Computed values

SrLaNS in R3m / r2SCANh / volume 22.5 Å^3/atom
LaYSe$_{4}$ in C2/m / MS1 / volume 28.8 Å^3/atom